Simulation summary

[r2SCAN+rVV10] HCl/anatase-TiO2(101) (coverage 3.4 nm⁻², clean starting surface), 1.16 nm² cell (remark: from a provisional projection): ⟨ICOHP⟩ of Cl–Ti bonds, added Cl bound to 1 Ti = -4.24 eV, mean ICOBI per Cl–Ti bond, added Cl with 1 Ti neighbors = 0.87